According to DD-PBE0, molecular O2 at an interstitial site in a-In2O3 (void-adjacent site whose q = 0 configuration is triplet O2 bound end-on to In, O–In = 2.54 Å, distal O not metal-bound) (remark: a learned potential made the glass; not checked against measurements, and a related check on crystals missed; one site in one model) has an effective correlation energy U of 0.51 eV. According to r²SCAN+rVV10 on rescaled r²SCAN geometries, the P–vacancy complex in Ir (Fm-3m, No. 225) (vacancies in thermal equilibrium, P2 partial pressure of 1 bar, neglecting compound formation) (remark: not checked against measurements) has a log10 of the solubility in P atoms per host atom (100 °C) of -5.4, a log10 of the solubility in P atoms per host atom (400 °C) of -4.3 and a log10 of the solubility in P atoms per host atom (800 °C) of -3.7.